DFT results

At the DFT-r2SCAN level, La2YMg2 (#65) shows an electric field gradient Vzz at La of 9.46 ×10²¹ V/m², an asymmetry parameter of the electric field gradient at La of 0.94, a magnitude of the La quadrupole coupling constant of 47.1 MHz, a highest La NQR frequency of 9.14 MHz, an electric field gradient Vzz at Y of 3.19 ×10²¹ V/m² and an asymmetry parameter of the electric field gradient at Y of 0.14. At the DFT-HSE06 level, HgMnI3 (#2) shows a magnitude of the largest Mn magnetic moment within atomic spheres of 4.49 μ_B. At the r²SCAN+rVV10 shifted to the HSE06 gap level, C10H8CdN2O4S (#113) shows a static refractive index n(0) of 1.75, a clamped-ion dielectric permittivity ε(∞) of 3.06, an index of refraction at 589 nm of 1.79, a birefringence Δn at long wavelengths of 0.224, a birefringence at 589 nm of 0.259 and an Abbe number Vd of 24. At the r²SCAN+rVV10 level, Ga2SbOCl7 (#11) shows an electric field gradient Vzz at Ga of 6.66 ×10²¹ V/m², an asymmetry parameter of the electric field gradient at Ga of 0.45, a magnitude of the Ga quadrupole coupling constant of 27.6 MHz, a highest Ga NQR frequency of 14.2 MHz, an electric field gradient Vzz at Sb of -32.2 ×10²¹ V/m² and an asymmetry parameter of the electric field gradient at Sb of 0.65. According to DFT-r2SCAN, CoIr2Ga3 (P4/mmm) has a Co–Ga nearest-neighbor distance of 2.50 Å and an Ir–Ga nearest-neighbor distance of 2.61 Å. According to r²SCAN+rVV10, LaCeGeI2 (#156) has an effective mass of electrons of 0.45 m0. According to r²SCAN+U+rVV10, CuPO3F·2H2O (P21/c) has an E_f of -1.6 eV per atom. According to r²SCAN+rVV10, YAgP2Se6 (#163) has an atomic volume of 25 Å³/atom. According to DFT-r2SCAN, FrCaAlF6 (#74) has a density-of-states mass of conduction electrons of 0.47 m0, a CB effective density of states at 300 K of 8.1e+18 per cm³, an energy separation between the two lowest conduction bands of 1.83 eV, an effective mass of a hole (m*h) of 9.6 m0, a m*_DOS,h of 8.9 m0 and an effective valence band density of states (300 K) of 6.7e+20 per cm³. At the DFT-r2SCAN level, VMoN2 (#194) shows an intraband plasma frequency of 3.69 eV, a root-mean-square Fermi velocity of 3.72 ×10⁵ m/s, an interconnect figure of merit ρλ of 14.4 ×10⁻¹⁶ Ω m², a lowest Drude plasma frequency of 3.19 eV, a maximum plasma frequency of 3.91 eV and a best-axis ρλ of 13.2 ×10⁻¹⁶ Ω m². At the r²SCAN+rVV10 level, Rb4Au6Se3S2 (#157) shows an electric field gradient Vzz at Se of -28.0 ×10²¹ V/m², an asymmetry parameter of the electric field gradient at Se of 0.11, an electric field gradient Vzz at S of -2.79 ×10²¹ V/m², an asymmetry parameter of the electric field gradient at S of 0.00, a magnitude of the S quadrupole coupling constant of 4.69 MHz and a highest S NQR frequency of 2.34 MHz. At the r²SCAN+U level, Mn3Al4Cr2O12 (#12) shows an E_f of -2.8 eV per atom. At the DFT-r2SCAN level, Pd7Se2 (#14) shows an electric field gradient Vzz at Se of 3.87 ×10²¹ V/m² and an asymmetry parameter of the electric field gradient at Se of 0.80. According to DFT-r2SCAN, TaW3 (#8) has an E_f of -0.1 eV per atom. At the r²SCAN+U+rVV10 level, InCrBr4 (#66) shows a μ0M of 0.26 T and a DOS spin polarization at EF of -12 %. According to r²SCAN+rVV10, SrYAuTeSe2 (#63) has a calculated min. direct gap of 1.19 eV and a calculated electronic band gap Eg with SOC included of 1.12 eV.